Computed values

* K2P3 (Fmmm): r2SCAN+SOC (remark: The undoped crystal's own electrons and holes change the coefficient by 10 μV/K or more up to 10¹⁸ per cm³ at 900 K, and the second set's often at heavier doping and lower temperature too. Those values hang on the gap, and on giving electrons and holes the same relaxation time. r2SCAN usually makes a gap too narrow. HSE06 gives these bands a gap of 1.28 eV) undoped conductivity σ along lattice vector a divided by scattering time τ at 600 K 0.00059 ×10¹⁸ per Ω m s, undoped conductivity σ along lattice vector a divided by scattering time τ at 900 K 0.023 ×10¹⁸ per Ω m s, b-axis electrical conductivity per relaxation time σ/τ of the undoped material at 600 K 0.00065 ×10¹⁸ per Ω m s, b-axis electrical conductivity per relaxation time σ/τ of the undoped material at 900 K 0.023 ×10¹⁸ per Ω m s, intrinsic σ/τ along c at 600 K 0.00081 ×10¹⁸ per Ω m s, intrinsic σ/τ along c at 900 K 0.023 ×10¹⁸ per Ω m s
* NaP$_{2}$ (No. 12): r2SCAN meta-GGA mean force-constant self-term for Na 27 N/m, mean force-constant self-term for P 181 N/m
* orthorhombic SiP2 (Pbam), at 600 K: r2SCAN+rVV10 median mean free path of heat carriers 51 nm, median phonon group velocity (heat-carrying modes) 3.3 km/s, median lifetime of the phonons responsible for heat conduction 13 ps
* In(TeO$_{3}$)Cl (No. 14), temp. 600 K: r2SCAN+rVV10 phonon frequency below which 50% of the heat is carried 39 cm^-1, phonon frequency below which 90% of the heat is carried 144 cm^-1
* Cd$_{5}$(BO$_{3}$)$_{3}$F (No. 8): r2SCAN meta-GGA (remark: signs depend on the cell's orientation) ionic contribution to the clamped EO tensor element r$_{13}$ 1.99 pm/V, ionic contribution to the clamped EO tensor element r$_{11}$ 1.34 pm/V, ionic contribution to the clamped EO tensor element r$_{33}$ 1.50 pm/V, ionic contribution to the clamped EO tensor element r$_{42}$ -0.61 pm/V, ionic contribution to the clamped EO tensor element r$_{31}$ 0.66 pm/V, ionic contribution to the clamped EO tensor element r$_{21}$ -0.13 pm/V
* Ca$_{2}$SnO$_{4}$ (No. 55): r2SCAN meta-GGA elastic compliance S$_{11}$ at 0 K 4.77 1/TPa, elastic compliance S$_{22}$ at 0 K 7.69 1/TPa, elastic compliance S$_{33}$ at 0 K 4.68 1/TPa, elastic compliance S$_{12}$ at 0 K -2.16 1/TPa, elastic compliance S$_{13}$ at 0 K -0.30 1/TPa, elastic compliance S$_{23}$ at 0 K -2.20 1/TPa
* B31 NiSi: r2SCAN meta-GGA rms displacement of Ni along the a axis at 298 K 0.061 Å, root mean square displacement (RMSD) of Ni along the crystallographic b axis at 298 K 0.070 Å, rms thermal displacement of Ni atoms parallel to c at 298 K 0.062 Å, rms displacement of Si along the a axis at 298 K 0.067 Å, root mean square displacement (RMSD) of Si along the crystallographic b axis at 298 K 0.066 Å, rms thermal displacement of Si atoms parallel to c at 298 K 0.070 Å
* Ca$_{3}$Co(SeO$_{3}$)$_{4}$ (No. 88): r2SCAN+U mean force-constant self-term for Ca 112 N/m, mean force-constant self-term for Co 201 N/m, mean force-constant self-term for Se 576 N/m, mean force-constant self-term for O 233 N/m
* pavonite (AgBi$_{3}$S$_{5}$), electrons as charge carriers: HSE06+SOC maximum power factor per unit relaxation time (PF/τ) at 300 K 4.7 ×10¹⁰ W/(m K² s), maximum power factor per unit relaxation time (PF/τ) at 600 K 9.8 ×10¹⁰ W/(m K² s), maximum power factor per unit relaxation time (PF/τ) at 900 K 15 ×10¹⁰ W/(m K² s)
* LuOI (No. 129): r2SCAN and r2SCAN+rVV10 highest LO frequency of the IR-active modes 567 cm^-1
* InGa$_{3}$N$_{4}$ (No. 156), temp. 600 K: r2SCAN meta-GGA phonon frequency below which 50% of the heat is carried for a grain size of 100 nm 147 cm^-1, phonon frequency below which 90% of the heat is carried for a grain size of 100 nm 227 cm^-1
* LiSiON (No. 29): r2SCAN meta-GGA percent expansion of the a axis for 1% volume expansion 0.28, relative change in lattice constant b (%) for a volume expansion of 1% 0.47, Δc/c (%) per 1% ΔV/V 0.25
* CaAuIn$_{2}$ (No. 63): PBEsol+SOC plasma frequency along the a axis 4.8 eV, plasma frequency along the b axis 3.9 eV, plasma frequency ω$_{p}$ along c 4.2 eV
* CoSb$_{2}$O$_{4}$ (No. 84): r2SCAN+U rms thermal displacement of Co atoms parallel to c at 298 K 0.079 Å, rms displacement of Co perpendicular to c at 298 K 0.104 Å, rms thermal displacement of Sb atoms parallel to c at 298 K 0.098 Å, rms displacement of Sb perpendicular to c at 298 K 0.107 Å, rms thermal displacement of O atoms parallel to c at 298 K 0.094 Å, rms displacement of O perpendicular to c at 298 K 0.131 Å
* Sr$_{3}$Sc$_{2}$O$_{6}$ (No. 139), electrons as charge carriers: r2SCAN+SOC S (600 K, doping 1e+18 cm⁻³) -624 μV K⁻¹, S (600 K, doping 1e+19 cm⁻³) -426 μV K⁻¹, S (600 K, doping 1e+20 cm⁻³) -228 μV K⁻¹, S (600 K, doping 1e+21 cm⁻³) -53 μV K⁻¹
* α-SrSiO3 (C2/c), electrons: r2SCAN+SOC S (600 K, doping 1e+18 cm⁻³) -487 μV K⁻¹, S (600 K, doping 1e+19 cm⁻³) -292 μV K⁻¹, S (600 K, doping 1e+20 cm⁻³) -120 μV K⁻¹